Simulation summary

Calculations on the (11$\bar{2}$0) surface plane of B$_{2}$NP [R3m, rhombohedral] (7.2 Å thick film) with DFT-PBE yield an EA of 4.73 eV.
With PET-MAD-S 1.6 (machine-learned potential), we obtain for the (0 1 0) surface plane of tantalum oxide Ta$_{2}$O$_{5}$ [Pmmn, orthorhombic] (6.5 Å thick film) a surface energy per unit area of 0.81 J/m^2.
Calculations on CdHg5SeS5 [Pm] with Stillinger-Weber (force field) yield a polycrystalline shear modulus in the Voigt-Reuss-Hill approximation of 25.46 GPa, a Hill Young's modulus E$_{H}$ of 67.56 GPa, an ω$_{max}$(Γ) of the simulation cell of 351.6 cm⁻¹ and an enthalpy of mixing ΔH$_{mix}$ from the Pm end members CdHg$_{5}$S$_{6}$ and CdHg$_{5}$Se$_{6}$ of 0.893 meV per atom.
With r²SCAN+D3(BJ), we obtain for Ge substituting for P in PAsO4 [Pnma] (1 in 8) a total magnetization of the cell of 1 μB and a largest on-site spin moment of 0.668 μB.
With rev-vdW-DF2, we obtain for In substituting for Sn in α-SnS [Pnma] (6.25% In) a length of lattice vector a of 11.34 Å, a lattice parameter b of 3.996 Å, a c-axis length of 4.313 Å, a doped-site bond distance d$_{avg}$, averaged over the 3 nearest neighbours of 2.697 Å and a per-atom volume change ΔV/V$_{0}$ of -0.820 %.
Calculations on GaAlY$_{2}$Sc$_{4}$N$_{8}$ [Fmmm, orthorhombic] with vdW-DF-C09 yield a calculated bandgap of 0.39 eV.
Calculations on Co$_\text{Al}$ (q = 0) in Co-Cu-Al compound CoCuAl$_{4}$ [P4/mmm, tetragonal] (24 atoms per supercell) with DFT-PBEsol yield a mean radial displacement of the defect's first coordination shell (positive outward) of -0.198 Å and a largest displacement of a host atom of 0.559 Å.
Calculations on the (1 1 0) surface plane of alpha-InCuSe$_{2}$ (8.1 Å thick film) with DFT-PBEsol yield a surface energy per unit area of 0.41 J/m^2.
Calculations on Cs$_{2}$SiCl$_{3}$F$_{3}$ [Fmm2, orthorhombic] with SevenNet-l3i5 (machine-learned potential) yield a V/N of 27.4 A^3/atom.
With DFT-r2SCAN, we obtain for Li$_{16}$BC$_{15}$ [Fmm2, orthorhombic] a largest on-site spin moment of 0.371 μB.
With DFT (LDA), we obtain for a free-standing 2D crystal of 1T-HfSe$_{2}$ (1 ML) an EA of 5.25 eV.
Calculations on Hf$_\text{Nb}$ (site 1 of 2) in Nb$_{2}$TiCN$_{2}$ [Imm2, orthorhombic] (25% Hf substitution) with TPSS yield a DOS within ~0.4 eV of E$_{F}$ of 0.372 states/eV per atom.
With DFT-PBE, we obtain for a neutral Li interstitial in Sc3InO6 [R3] (40-atom cell) a largest displacement of a host atom of 0.384 Å.
With DFT-HSE06, we obtain for the (11$\bar{2}$0) surface plane of SnGe$_{4}$Si [P3m1, trigonal] (film thickness: 8.3 Å, termination: H) a calculated smallest direct gap of 1.810 eV.
Calculations on a free-standing 2D crystal of rhombohedral graphite (C) [R$\bar{3}$m, rhombohedral] (5-layer stack) with rev-vdW-DF2 (remark: doubtful) yield a cleavage energy of 0.44 J/m^2.
With DFT-PBE, we obtain for the (100) surface of HgTe [I-4m2] (11.8 Å film) an electron work function of 4.40 eV. Experiment gives HgTe (F-43m) a work function of 5.9 eV.